{"formula": "diffusion of subsurface F toward the stepped Mo(321) surface", "case": "1.8 F atoms/nm², from its most stable site 2.15 to 4.3 Å deep to that up to 2.15 Å deep", "xc": "RPBE + harmonic transition-state theory on rescaled rev-vdW-DF2 geometries and vibrations", "remark": "not checked against measurements", "log10 of the rate coefficient in 1/s at 200 °C": 11.0, "log10 of the rate coefficient in 1/s at 300 °C": 11.4, "log10 of the rate coefficient in 1/s at 400 °C": 11.6}
{"formula": "inward hopping of H at the Si termination of tetragonal WSi₂(112)", "case": "the most weakly bound atom of an adsorbed layer of 9.7 H atoms/nm² (8 per cell), with the others left on the surface, from its most stable site up to 2.15 Å deep to that 2.15 to 4.3 Å deep, no tunneling", "xc": "RPBE + harmonic transition-state theory on rescaled rev-vdW-DF2 geometries and vibrations", "remark": "not checked against measurements", "log10 of the rate coefficient in 1/s at 200 °C": 10.0, "log10 of the rate coefficient in 1/s at 300 °C": 10.6, "log10 of the rate coefficient in 1/s at 400 °C": 11.0}
{"formula": "gas-phase reaction NCCHO → HCN + CO", "xc": "transition-state theory on CCSD(T)//PBE0-D3(BJ) with Lindemann falloff", "remark": "the same calculation in ωB97M-V missed its lab check on main-group rates", "log10 of the first-order rate constant in s⁻¹ at 300 °C under 100 Pa of N₂": -11.6}
{"formula": "the gas-phase reaction cyclo[C(CH3)(SiH3)CHCHCHCH] → cyclo[C(CH2)CHCHCHCH] + SiH4", "xc": "transition-state theory on ωB97M-V//PBE0-D3(BJ) with Lindemann falloff", "remark": "this method missed its lab check on main-group rates", "log10 of the first-order rate constant in s⁻¹ at 300 °C under 100 Pa of N₂": -14.0}
{"formula": "inward H diffusion at Ir(100)", "case": "1.7 H atoms/nm², from its most stable site up to 2.15 Å deep to that 2.15 to 4.3 Å deep, no tunneling", "xc": "r²SCAN+rVV10 + harmonic transition-state theory on rescaled rev-vdW-DF2 geometries and vibrations", "remark": "the real surface reconstructs, unlike this one", "log10 of the rate coefficient in 1/s at 200 °C": 9.0, "log10 of the rate coefficient in 1/s at 300 °C": 9.7, "log10 of the rate coefficient in 1/s at 400 °C": 10.1}
{"formula": "amorphous SiBCN with 8 at.% H (Si₂₈B₂₄N₅₄C₈H₁₀ model)", "case": "reaction B-N + H2 → B-H + H-N of one molecule with one B-N bond, at one 1.55 Å bond picked for a low transition state, with the attacked B bonded to 3 N, and the leaving N to 2 B and 1 Si at angles of 105° and 118° to the bond", "xc": "transition-state theory on r²SCAN+rVV10", "remark": "not checked against measurements; the glass is a bond-switching model; this glass's gap and easiest reactions may be those of defects; no tunnelling or back reaction", "log₁₀ k (k in s⁻¹, from the reactant complex, 400 °C)": 4.1, "lg r at 400 °C (reaction frequency r per bond in s⁻¹, gas uptake equilibrated at 1 bar)": 1.6, "log₁₀ k (k in s⁻¹, from the reactant complex, 900 °C)": 6.6, "lg r at 900 °C (reaction frequency r per bond in s⁻¹, gas uptake equilibrated at 1 bar)": 4.0}
{"formula": "gas-phase reaction Al(CH3O)Cl2 → AlHCl2 + HCHO", "xc": "transition-state theory on ωB97M-V//PBE0-D3(BJ) with Lindemann falloff", "remark": "this method missed its lab check on main-group rates; the saddle lies below the separated products", "log10 of the first-order rate constant in s⁻¹ at 300 °C under 100 Pa of N₂": -3.8}
{"formula": "gas-phase reaction SiI3OH → SiI2O + HI", "xc": "transition-state theory on PBE0-D3(BJ) with Lindemann falloff", "remark": "the same calculation in ωB97M-V missed its lab check on main-group rates; the saddle lies below the separated products", "log10 of the first-order rate constant in s⁻¹ at 300 °C under 100 Pa of N₂": -7.7}
{"formula": "amorphous Hf₂Si₂O₅N₂ network", "case": "reaction Si-O + H2O → Si-OH + H-O of one molecule with one Si-O bond, at one 1.64 Å bond picked for a low transition state, with the attacked Si bonded to 3 O and 1 N, and the leaving O to 1 Si and 2 Hf at angles of 90° and 138° to the bond", "xc": "transition-state theory on r²SCAN+rVV10", "remark": "not checked against measurements; a learned potential made the glass; other bonds change too; may be several orders of magnitude too high; the search is unsure in glasses with a metal; includes the molecule's move from another atom, where it may react more easily; the attacked bond doesn't fully break; no tunnelling or back reaction", "log₁₀ k (k in s⁻¹, from the reactant complex, 25 °C)": 3.0}
{"formula": "hydrogenated amorphous silicon carbide (SiC:H) with 42% H (modelled as Si40C44H60)", "case": "reaction Si-CH3 + HCl → Si-Cl + CH4 of one molecule with one Si-CH3 bond, at one 1.89 Å bond picked as typical, with the attacked Si bonded to 3 C and 1 Si, and the leaving C to 3 H and 1 Si at angles of 107°, 107° and 119° to the bond", "xc": "transition-state theory on r²SCAN+rVV10", "remark": "not checked against measurements; the glass is a bond-switching model; may be several orders of magnitude too high; the highest of 2 saddles; no tunnelling or back reaction", "log₁₀ k (k in s⁻¹, from the reactant complex, 25 °C)": -24.7, "lg r at 25 °C (reaction frequency r per bond in s⁻¹, gas uptake equilibrated at 1 bar)": -24.7}
{"formula": "inward diffusion of N at the Si-terminated C54-TiSi2(111) surface", "case": "axes a < b < c, 1.5 N atoms/nm², from its most stable site on the surface to that up to 2.15 Å deep", "xc": "rev-vdW-DF2 + harmonic transition-state theory", "remark": "not checked against measurements; the clean surface is partly reconstructed", "log10 of the rate coefficient in 1/s at 200 °C": 0.5, "log10 of the rate coefficient in 1/s at 300 °C": 2.7, "log10 of the rate coefficient in 1/s at 400 °C": 4.2}
{"formula": "inward diffusion of C at the Ru/Si-terminated CsCl-type RuSi(110) surface", "case": "1.4 C atoms/nm², from its most stable site on the surface to that up to 2.15 Å deep", "xc": "r²SCAN+rVV10 + harmonic transition-state theory on rescaled rev-vdW-DF2 geometries and vibrations", "remark": "not checked against measurements", "log10 of the rate coefficient in 1/s at 200 °C": -0.7, "log10 of the rate coefficient in 1/s at 300 °C": 1.7, "log10 of the rate coefficient in 1/s at 400 °C": 3.4}
{"formula": "OSG (SiCOH) with two methyl groups per three Si atoms (modeled as Si₂₇C₁₈O₄₅H₅₄)", "case": "reaction Si-O + HCl → Si-Cl + H-O of one molecule with one Si-O bond, at one 1.62 Å bond picked as typical, with the attacked Si bonded to 4 O, and the leaving O to 2 Si at an angle of 139° to the bond", "xc": "transition-state theory on r²SCAN+rVV10", "remark": "not checked against measurements; the glass is a bond-switching model; may be several orders of magnitude too high; rough, as the saddle's unstable mode wasn't resolved; no tunnelling or back reaction", "log₁₀ k (k in s⁻¹, from the reactant complex, 25 °C)": -16.5, "lg r at 25 °C (reaction frequency r per bond in s⁻¹, gas uptake equilibrated at 1 bar)": -17.4}
{"formula": "Si₃₂P₄O₇₄ model of phosphosilicate glass with one phosphorus atom per eight silicon atoms", "case": "reaction P=O + H2O → P(OH)-OH of one molecule with one P=O bond, at one 1.45 Å bond picked as typical, with the attacked P bonded to O at 1.45, O at 1.55, O at 1.55 and O at 1.59 Å, and the double bond's O to 1 P", "xc": "transition-state theory on r²SCAN+rVV10", "remark": "not checked against measurements; the glass is a bond-switching model; may be several orders of magnitude too high; no tunnelling or back reaction", "log₁₀ k (k in s⁻¹, from the reactant complex, 25 °C)": -13.7, "lg r at 25 °C (reaction frequency r per bond in s⁻¹, gas uptake equilibrated at 1 bar)": -13.7}
{"formula": "diffusion of C toward the bulk at the Al/Ni-terminated NiAl(110) surface", "case": "1.4 C atoms/nm², from its most stable site on the surface to that up to 2.15 Å deep", "xc": "rev-vdW-DF2 + harmonic transition-state theory", "remark": "not checked against measurements", "log10 of the rate coefficient in 1/s at 200 °C": 3.3, "log10 of the rate coefficient in 1/s at 300 °C": 5.0, "log10 of the rate coefficient in 1/s at 400 °C": 6.2}
{"formula": "gas-phase reaction CH2CHI → C2H2 + HI", "xc": "transition-state theory on ωB97M(2)//PBE0-D3(BJ) with Lindemann falloff", "remark": "the same calculation in ωB97M-V missed its lab check on main-group rates", "log10 of the first-order rate constant in s⁻¹ at 300 °C under 100 Pa of N₂": -11.6}
{"formula": "N out-diffusion at Si-terminated ZrSi₂(021)", "case": "axes c < a < b, 1.6 N atoms/nm², from its most stable site up to 2.58 Å deep to that on the surface", "xc": "rev-vdW-DF2 + harmonic transition-state theory", "remark": "not checked against measurements; a host atom moved far off its site", "log10 of the rate coefficient in 1/s at 200 °C": 8.9, "log10 of the rate coefficient in 1/s at 300 °C": 9.6, "log10 of the rate coefficient in 1/s at 400 °C": 10.1}
{"formula": "gas-phase reaction AlH2(dmap) → AlH2(CH3N(CH2)CH3) + CH3CHO", "case": "dmap: 1-dimethylamino-2-propoxide", "xc": "transition-state theory on ωB97M-V//PBE0-D3(BJ) with Lindemann falloff", "remark": "this method missed its lab check on main-group rates; the saddle lies below the separated products", "log10 of the first-order rate constant in s⁻¹ at 300 °C under 100 Pa of N₂": -8.5}
{"formula": "outward diffusion of O at the Al-terminated RuAl(100) surface", "case": "1.4 O atoms/nm², from its most stable site up to 2.15 Å deep to that on the surface", "xc": "r²SCAN+rVV10 + harmonic transition-state theory on rescaled rev-vdW-DF2 geometries and vibrations", "remark": "not checked against measurements", "log10 of the rate coefficient in 1/s at 200 °C": 8.0, "log10 of the rate coefficient in 1/s at 300 °C": 8.9, "log10 of the rate coefficient in 1/s at 400 °C": 9.5}
{"formula": "hydrogenated a-SiCN containing 21 atom % H (Si₄₆N₃₂C₂₆H₂₈ supercell)", "case": "reaction Si-C + HF → Si-F + H-C of one molecule with one Si-C bond, at one 1.91 Å bond picked as typical, with the attacked Si bonded to 2 N and 2 C, and the leaving C to 4 Si at angles of 98°, 118° and 137° to the bond", "xc": "transition-state theory on r²SCAN+rVV10", "remark": "not checked against measurements; the glass is a bond-switching model; this glass's gap and easiest reactions may be those of defects; may be several orders of magnitude too high; no tunnelling or back reaction", "log₁₀ k (k in s⁻¹, from the reactant complex, 25 °C)": 3.9, "lg r at 25 °C (reaction frequency r per bond in s⁻¹, gas uptake equilibrated at 1 bar)": -7.3}
{"formula": "the gas-phase reaction Al(EtCp)(CH3)2 → Al(cyclo[C(CH2CH2)CHCHCHCH])(CH3) + CH4", "xc": "transition-state theory on CCSD(T)//PBE0-D3(BJ) with Lindemann falloff", "remark": "the same calculation in ωB97M-V missed its lab check on main-group rates", "log10 of the first-order rate constant in s⁻¹ at 300 °C under 100 Pa of N₂": -7.3}
{"formula": "inward diffusion of H at the Pd(100) surface", "case": "1.6 H atoms/nm², from its most stable site on the surface to that up to 2.15 Å deep, no tunneling", "xc": "r²SCAN+rVV10 + harmonic transition-state theory on rescaled rev-vdW-DF2 geometries and vibrations", "log10 of the rate coefficient in 1/s at 200 °C": 8.5, "log10 of the rate coefficient in 1/s at 300 °C": 9.3, "log10 of the rate coefficient in 1/s at 400 °C": 9.8}
{"formula": "inward N diffusion at Rh(111)", "case": "the most weakly bound atom of an adsorbed layer of 10.6 N atoms/nm² (6 per cell), with the others left on the surface, from its most stable site on the surface to that up to 2.15 Å deep", "xc": "BEEF-vdW + harmonic transition-state theory on rescaled rev-vdW-DF2 geometries and vibrations", "remark": "not checked against measurements; metastable, as a structure with two adatoms bonded lies lower; the saddle leads to a state with a displaced host atom", "log10 of the rate coefficient in 1/s at 200 °C": 2.6, "log10 of the rate coefficient in 1/s at 300 °C": 4.4, "log10 of the rate coefficient in 1/s at 400 °C": 5.7}
{"formula": "glassy SiO_x at x = 1.5 (Si₄₄O₆₆ structural model)", "case": "reaction Si-Si + HF → Si-F + H-Si of one molecule with one Si-Si bond, at one 2.42 Å bond picked for a low transition state, with the attacked Si bonded to 2 O and 2 Si, and the leaving Si to 2 O and 2 Si at angles of 101°, 105° and 125° to the bond", "xc": "transition-state theory on r²SCAN+rVV10", "remark": "not checked against measurements; the glass is a bond-switching model; other bonds change too; may be several orders of magnitude too high; no tunnelling or back reaction", "log₁₀ k (k in s⁻¹, from the reactant complex, 25 °C)": -2.6, "lg r at 25 °C (reaction frequency r per bond in s⁻¹, gas uptake equilibrated at 1 bar)": -3.0}
{"formula": "chlorine diffusion from below toward the θ-CuAl₂(001) surface with Al termination", "case": "1.4 Cl atoms/nm², from its most stable site 2.15 to 4.3 Å deep to that up to 2.15 Å deep", "xc": "BEEF-vdW + harmonic transition-state theory on rescaled rev-vdW-DF2 geometries and vibrations", "remark": "not checked against measurements; metastable, as a structure with a displaced host atom lies lower", "log10 of the rate coefficient in 1/s at 200 °C": 6.5, "log10 of the rate coefficient in 1/s at 300 °C": 7.6, "log10 of the rate coefficient in 1/s at 400 °C": 8.3}
{"formula": "inward hopping of H at the Si termination of tetragonal MoSi₂(112)", "case": "the most weakly bound atom of an adsorbed layer of 9.7 H atoms/nm² (8 per cell), with the others left on the surface, from its most stable site up to 2.15 Å deep to that 2.15 to 4.3 Å deep, no tunneling", "xc": "RPBE + harmonic transition-state theory on rescaled rev-vdW-DF2 geometries and vibrations", "remark": "not checked against measurements", "log10 of the rate coefficient in 1/s at 200 °C": 10.0, "log10 of the rate coefficient in 1/s at 300 °C": 10.6, "log10 of the rate coefficient in 1/s at 400 °C": 11.0}
{"formula": "amorphous hydrogenated silicon nitride (SiN:H) with 20 atomic percent hydrogen (simulation cell Si₄₄N₆₂H₂₆)", "case": "reaction Si-H + CH3OH → Si-OCH3 + H2 of one molecule with one Si-H bond, at one 1.47 Å bond picked for a low transition state, with the attacked Si bonded to 1 H and 3 N, and the leaving H to 1 Si", "xc": "transition-state theory on r²SCAN+rVV10", "remark": "not checked against measurements; the glass is a bond-switching model; may be several orders of magnitude too high; no tunnelling or back reaction", "log₁₀ k (k in s⁻¹, from the reactant complex, 25 °C)": -18.1, "lg r at 25 °C (reaction frequency r per bond in s⁻¹, gas uptake equilibrated at 1 bar)": -18.1}
{"formula": "gas-phase reaction Rh(EtCp)(cod) → RhH(cod) + cyclo[C(CHCH3)CHCHCHCH]", "case": "cod: 1,5-cyclooctadiene", "xc": "transition-state theory on PBE0-D3(BJ) with Lindemann falloff", "remark": "the same calculation in ωB97M-V missed its lab check on main-group rates", "log10 of the first-order rate constant in s⁻¹ at 300 °C under 100 Pa of N₂": -16.0}
{"formula": "compacted amorphous SiO₂", "case": "reaction Si-O + HF → Si-F + H-O of one molecule with one Si-O bond, at one 1.62 Å bond picked as typical, with the attacked Si bonded to 4 O, and the leaving O to 2 Si at an angle of 139° to the bond", "xc": "transition-state theory on r²SCAN+rVV10", "remark": "not checked against measurements; the glass is a bond-switching model; may be several orders of magnitude too high; rough, as the saddle's unstable mode wasn't resolved; the attacked bond doesn't fully break; no tunnelling or back reaction", "log₁₀ k (k in s⁻¹, from the reactant complex, 25 °C)": -5.8, "lg r at 25 °C (reaction frequency r per bond in s⁻¹, gas uptake equilibrated at 1 bar)": -12.5}
{"formula": "N out-diffusion at Al-terminated Al₃Ta(110)", "case": "1.4 N atoms/nm², from its most stable site up to 2.15 Å deep to that on the surface", "xc": "BEEF-vdW + harmonic transition-state theory on rescaled rev-vdW-DF2 geometries and vibrations", "remark": "not checked against measurements; a lower route may have been missed", "log10 of the rate coefficient in 1/s at 200 °C": 4.9, "log10 of the rate coefficient in 1/s at 300 °C": 6.2, "log10 of the rate coefficient in 1/s at 400 °C": 7.2}
{"formula": "amorphous SiOCN with 11 at.% H (Si₄₀O₄₀N₁₈C₁₀H₁₄ model)", "case": "reaction Si-O + NH3 → Si-NH2 + H-O of one molecule with one Si-O bond, at one 1.68 Å bond picked for a low transition state, with the attacked Si bonded to 2 O, 1 N and 1 C, and the leaving O to 2 Si at an angle of 153° to the bond", "xc": "transition-state theory on r²SCAN+rVV10", "remark": "not checked against measurements; the glass is a bond-switching model; other bonds change too; may be several orders of magnitude too high; the highest of 2 saddles; includes the molecule's move from another atom, where it may react more easily; no tunnelling or back reaction", "log₁₀ k (k in s⁻¹, from the reactant complex, 25 °C)": -1.5}
{"formula": "inward diffusion of N at the Cu(100) surface", "case": "1.7 N atoms/nm², from its most stable site up to 2.15 Å deep to that 2.15 to 4.3 Å deep", "xc": "r²SCAN+rVV10 + harmonic transition-state theory on rescaled rev-vdW-DF2 geometries and vibrations", "log10 of the rate coefficient in 1/s at 200 °C": 7.0, "log10 of the rate coefficient in 1/s at 300 °C": 8.1, "log10 of the rate coefficient in 1/s at 400 °C": 8.8}